First-principles data

CuHgPaTe3 (P21/m, no. 11) by r2SCAN shifted to the HSE06 gap with spin–orbit coupling => refractive index at 589 nm (at 24° from c) 3.36, refractive index at 589 nm (at 45° from a) 3.76, refractive index at 589 nm (along b) 3.73
PbS6Sn2U (R3, no. 146) by r2SCAN+rVV10 shifted to the HSE06 gap => refractive index at 589 nm (across c) 4.24, refractive index at 589 nm (along c) 3.54
Ba2H6Pd (Cmce, no. 64) by r2SCAN shifted to the HSE06 gap => refractive index at 589 nm (along a) 2.26, refractive index at 589 nm (along b) 2.89, refractive index at 589 nm (along c) 2.89
Hg2In2PaI6 (C2/m) by r2SCAN+rVV10 shifted to the HSE06 gap => refractive index at 589 nm (at 48° from a) 2.24, refractive index at 589 nm (at 19° from c) 2.29, refractive index at 589 nm (along b) 2.39